Calculated properties

Within r2SCAN+U, orthorhombic LiCu$_3$Mn$_5$O$_{12}$ [I2$_1$2$_1$2$_1$, no. 24] is found to have a volume of 10.0 Å³ per atom.
monoclinic Sc$_2$Pd$_5$Bi$_3$ [C2/m, no. 12] was studied in r2SCAN+rVV10, where its volume equals 19.8 Å³ per atom.
triclinic Na$_2$Hg$_2$O$_2$(O$_2$) [P$\bar{1}$, no. 2] was studied in r2SCAN meta-GGA, where its volume equals 14.9 Å³ per atom.
CrHfNSe2 [P21/m] was studied in r2SCAN+rVV10, where its volume equals 17.5 Å³ per atom.
Within r2SCAN+rVV10, rhombohedral Bi$_4$Fe$_2$O$_9$ [R3, no. 146] is found to have a volume of 15.1 Å³ per atom.
monoclinic MnScTiO$_5$ [P2$_1$/m, no. 11] was studied in r2SCAN+U, where its volume equals 12.1 Å³ per atom.
Within r2SCAN+rVV10, monoclinic HfSn$_3$O$_5$ [P2$_1$/c, no. 14] is found to have a volume of 16.9 Å³ per atom.
Within r2SCAN+U, monoclinic TiVSiO$_5$ [C2/c, no. 15] is found to have a volume of 11.4 Å³ per atom.